Crystal	Space group	Case	Method	V/N [Å³/atom]
Zn3SSeTe	Imm2	+3% uniaxial strain along [010]	PET-MAD-S 1.6 (machine-learned potential)	23.7
Sn3Pb2Si3	P3m1	at 3 GPa	MS-B86bl	29.1